When an unsupported (101) nanosheet comprising 8 cationic layers of orthorhombic Pca21-Hf0.5Zr0.5O2 (polar axis c, Hf and Zr in alternate planes, with 1 × (3 O replaced by 2 N) on each face per 37 Å² cell, faces named by its polarization as cut) is calculated with r²SCAN+rVV10 (remark: not checked against measurements; the film left that phase as it relaxed, and what it became depends on the search), the mean d(M–O_3c) at the P⁺ surface is 2.14 angstrom and the mean Bader partial charge on oxygen atoms bridging 3 cations at the face toward which the polarization points is -1.33 e.